Calculated properties

Pb4Ga2NbVO12 [I4/mmm]; PET-OMat-S (machine-learned potential) (remark: doubtful: the cell and its end members may not have kept one structure); enthalpy of mixing ΔH_mix from the P4/mmm end members Pb2GaNbO6 and Pb2GaVO6 -2.095 meV atom⁻¹